With SCAN, we obtain for ordered Hg0.4Mg0.6S0.2Te0.4Se0.4 (Pm) (remark: doubtful: it includes the strain energy of another functional's geometry) a mixing enthalpy with respect to R3m Hg2Mg3SSe4 and R3m Hg2Mg3STe4 of 10.58 meV/atom.